First-principles data

## Sr₂AgHgBi₂ in P3m1, (0001) plane strained biaxially by +1.5%, remaining dimensions unchanged
HSE06 results
calculated band gap: 0.0 eV

## InAlPSb in P3m1
BEEF-vdW results
volume: 29 Å³/atom

## MgHg₂Zn₃Se₆ in Pmm2, under 2 GPa pressure
r2SCAN+D4 results
volume: 24 Å³/atom

## Zr₇Cr₆ in R3̄m
MACE-MPA-0 (machine-learned potential) results
bulk modulus: 108 GPa

## LaTiNi₂Ge₂ in P3̄m1, biaxial ε_∥ = +2%, (0001) plane
rVV10 results
density of states within about 0.2 eV of the Fermi level: 0.713 states/eV per atom

## Cu₂Ag₇ in P3̄1m, under 12 GPa pressure
HSE03 results
density of states within about 0.2 eV of the Fermi level: 0.199 states/eV per atom

## YAl₃B₂N₆ in P3m1, under 10 GPa pressure
SCAN results
remark: doubtful
mean electron effective mass: 1.84 m_e

## SmNiRuGe₂ in I4̄m2
PBEsol+U results
remark: doubtful: the cell isn't fully relaxed
net magnetic moment: 1.1 μB/atom